Crystal, Symmetry, Method, Vacuum work function [eV]
(0001)-oriented PmAl3 surface, "R-3m, rhombohedral", DFT-r2SCAN, 3.61
(1 3 2)-oriented ScHf8TiN12 surface, "C2/m, monoclinic", DFT (LDA), 3.17
(0001)-oriented Bi2Te3-type In2Te3 surface, "R-3m, rhombohedral", r2SCAN+rVV10, 5.54
(10-11)-oriented Sc3WRe5 surface, "R-3m, rhombohedral", DFT-r2SCAN, 3.42